Calculated properties

Within r²SCAN+rVV10, V2S9 (C2/c) is found to have an enthalpy of formation of -0.58 eV atom⁻¹.